formula  theory  remark  areal ballistic conductance for transport normal to the (001) plane [×10¹⁵ S/m²]  areal ballistic conductance for transport normal to the (110) plane [×10¹⁵ S/m²]  areal ballistic conductance for transport normal to the (111) plane [×10¹⁵ S/m²]  ballistic conductance per area, mean over all planes [×10¹⁵ S/m²]
CaF2-type CoSi₂  HSE  not checked against measurements  0.782  0.800  0.836  0.807